Computed values

According to r2SCAN+U, with HSE06's ε∞, Cu2Ti3O8 (copper titanium oxide) (C2/m, monoclinic) has a highest zone-centre vibrational frequency including the LO shift of 761 cm^-1 and a birefringence in the static limit of 2.73. According to r2SCAN+U, with HSE06's ε∞, CoZnSi2O6 (C2/c, monoclinic) has a highest zone-centre vibrational frequency including the LO shift of 1125 cm^-1 and a birefringence in the static limit of 0.427. At the r2SCAN+U, with HSE06's ε∞ level, KGe2V3O9 (P6_3/mmc, hexagonal) shows a highest zone-centre vibrational frequency including the LO shift of 1021 cm^-1 and a maximum refractive index n over all polarization directions of 1.91. According to r2SCAN+U, with HSE06's ε∞, NiGeB2O6 (R-3, rhombohedral) has a highest zone-centre vibrational frequency including the LO shift of 1425 cm^-1 and a maximum refractive index n over all polarization directions of 1.89.